r2SCAN run on Ni2Ta8O15 [C2/c] finished: B0 = 201 GPa
r²SCAN+U run on NiP₂O₆ [C2/c] finished: B0 = 77 GPa
r²SCAN+rVV10 run on Li₄CaSb₂ [R3̄m] finished: B0 = 35 GPa
r²SCAN+U+rVV10 run on ScV2O6 [Cm] finished: B0 = 51 GPa
r2SCAN run on spinel ZnGa2O4 [Fd-3m] finished: B0 = 197 GPa; vs experimental value: bulk modulus 233 GPa (spinel)
r²SCAN+U run on MnGeO₃ ilmenite finished: B0 = 184 GPa
r2SCAN run on Ca₃Si₄ [P6₃/m] finished: B0 = 61 GPa
r²SCAN+U run on Mg₃Ni₃MnO₈ [C2/m] finished: B0 = 168 GPa
r2SCAN run on Sc₆MgNi₂ [Immm] finished: B0 = 68 GPa
r2SCAN run on G-phase Nb₆Co₁₆Ge₇ finished: B0 = 208 GPa
r2SCAN run on Zr₂NiAs₂ [P6₃/mmc] finished: B0 = 147 GPa
r2SCAN run on Rb₂P₂S₆ [Immm] finished: B0 = 11 GPa
r²SCAN+U run on SrCo₂O₄ [P2₁/m] finished: B0 = 169 GPa
r²SCAN+U+rVV10 run on cupromolybdite (Cu₃Mo₂O₉) finished: B0 = 57 GPa
r2SCAN run on zinc-blende Ge₀.₅Si₀.₅ finished: B0 = 84 GPa
r2SCAN run on L21 Co₂NbGa finished: B0 = 206 GPa